{"formula": "aqueous reaction HF + C3H12O2Si3 (SMILES O[Si]1(O)C[SiH2]C[SiH2]C1) → SiF(OH)2(CH2SiH2CH2SiH2CH3)", "case": "pure water as a continuum only, non-dissociated solutes at 1 mol/L", "xc": "ωB97M-V/C-PCM//B3LYP-D4", "remark": "checked against only a few measurements", "ΔG_rxn at 25 °C [kJ mol⁻¹]": -107.3}
{"formula": "the gas-phase dissociative ionization e⁻ + CaF2 → CaF + F⁺ + 2 e⁻", "xc": "B2GP-PLYP-D3(BJ)//ωB97X-D3(BJ)", "remark": "not checked against measurements", "thermodynamic threshold (T = 0 K) [eV]": 23.30}
{"formula": "uncovered Pt(111) substrate", "case": "one impact of a neutral 14.3 eV Xe atom, 45° off-normal incidence, aimed along a line 0.92 Å from one top-layer Pt atom and 1.05 Å from another, substrate temperature 0 K, at the instant of maximum force on the projectile", "xc": "r2SCAN", "remark": "not checked against measurements; one trajectory, not a mean", "E_pot − E_pot(slab at rest, projectile at ∞) [eV]": 6.79}
{"formula": "gas-phase ion-pair formation e⁻ + AlH(SMe) → Al(SMe)⁺ + H⁻ + e⁻", "xc": "r2SCAN-D4//ωB97X-D3(BJ)", "remark": "not checked against measurements", "thermodynamic threshold (T = 0 K) [eV]": 9.37}
{"formula": "α-Al2O3", "sg": "#167", "case": "complex formed by an Al vacancy defect and substitutional Mg on the Al site, charge -1, spin 1/2, about C1 symmetry, nucleus: Al with 6 O at 1.82 to 2.03 Å, 1.86 Å from the atom with the most spin", "xc": "PBEsol on HSE06 geometries", "remark": "the ground state is unsure; the isotropic part lacks core polarization", "isotropic hyperfine parameter a for ²⁷Al [MHz]": -15.1, "axial hyperfine coupling constant b of ²⁷Al with A∥ = a + 2b [MHz]": 0.91}
{"formula": "nitrogen vacancy (V_N) in the vicinity of the Al2O3/GaN(0001) interface", "case": "6.2 Å deep in GaN from interface 2, the N-polar (000-1) face of GaN in contact with Al2O3, 4-fold Ga coordinated", "xc": "HSE06", "remark": "one site in one model", "M_tot (spin) for charge state -1 [μB]": 0.00, "minimum Ga–Ga distance across the vacancy (q = -1) [Å]": 2.63}
{"formula": "clean (-111) surface of monoclinic ZrO2", "case": "ordered monolayer of the carboxylic acid C7H6O2 (R-COOH → RCOO* + H*, R = phenyl, H* on a surface anion), grafting density 2.25 molecules/nm², 1 per simulation cell", "xc": "rev-vdW-DF2", "remark": "this kind of calculation missed its lab check", "monolayer thickness d between the uppermost atoms of the uncoated substrate and of the molecules, neglecting H [Å]": 3.5}
{"formula": "3C-SiC", "sg": "F-43m", "case": "F on C's site, charge +3", "xc": "r2SCAN", "off-center displacement of F [Å]": 0.20}
{"formula": "CHC adlayer/β-Mo2N(001) (Mo/N-terminated)", "case": "supercell area of 1.08 nm²", "xc": "r2SCAN+rVV10//rev-vdW-DF2", "remark": "not checked against measurements; the surface itself rearranges; a forced packing, past saturation", "mean energy of formation per adsorbate from CH4(g) and H2(g) at 13.0 per nm² [eV]": 4.11}
{"formula": "Hf(C2H4NO2)(OH)5²⁻ (aq)", "case": "pentagonal bipyramidal, singlet, ligand bound by 1 amine N and 1 carboxyl O; ligand, in any protonation state: glycinate", "xc": "ωB97M-V/SMD//B3LYP-D4 with no outer waters", "IAO partial charge of Hf [e]": 1.60, "intrinsic atomic orbital charge on the glycinate ligand [e]": -0.59, "mean partial charge per coordinated hydroxide in the intrinsic atomic orbital basis [e]": -0.60, "max q_IAO(H) [e]": 0.372}
{"formula": "otherwise H-covered Si(001)-2×1", "case": "reaction AsH2* + H* → AsH* + H2(g) (elimination from an adsorbed fragment; the group's H leaves with the other site's H, and its As atom bonds to that site) at the two atoms of one dimer (Si-AsH2 and Si-H), 2.36 nm² cell", "xc": "r2SCAN+rVV10", "d_As-Si (new bond, final state) [Å]": 2.41}
{"formula": "W(110) (clean surface)", "case": "ordered monolayer of the alkyne C6H10 (R-C≡CH → RCC* + ½ H2, R = butyl), grafting density 4.72 molecules/nm², 1 per simulation cell", "xc": "optB88-vdW on rev-vdW-DF2 geometries", "remark": "not checked against measurements; noisy by about 0.05 eV", "work function of the bare surface [eV]": 5.07}
{"formula": "gas-phase reaction Al(MeCp)Cl2 → AlCl2 + MeCp", "xc": "ωB97M(2)//PBE0-D3(BJ)", "remark": "not checked against measurements", "ΔH_298K of reaction [kJ mol⁻¹]": 338.7}
{"formula": "C2H5* + O* → CH3CH* + OH* on Rh(211)", "xc": "optB88-vdW//rev-vdW-DF2", "remark": "the same calculation in rev-vdW-DF2 missed its lab check", "activation barrier with respect to the separately adsorbed reactants [eV]": 1.25}
{"formula": "polar orthorhombic (Pca21) HfO2 with Sc on 6.25% of the cation sites and compensating vacancies on 1.56% of the O sites", "case": "(111) film at +1% biaxial strain, one quasi-random Hf30Sc2O63 cell, single domain, axis 1 the long one and 3 along the polarization as counted from fluorite", "xc": "r2SCAN+rVV10", "remark": "not checked against measurements", "effective thin-film piezoelectric coefficient d33,f (substrate-clamped, along the surface normal) [pm/V]": -0.81}
{"formula": "B4 ZnO", "case": "substitutional Al on the Zn site, defect charge +1, conc. 1E20 cm-3, w/o free-carrier scattering, directional avg.", "xc": "r2SCAN + T-matrix and Boltzmann transport", "remark": "this method missed its lab check on dopants that give free carriers; the defect's scattering is probably a little low", "κL (300 K, defect IFC perturbation only) [W/(m·K)]": 41.9}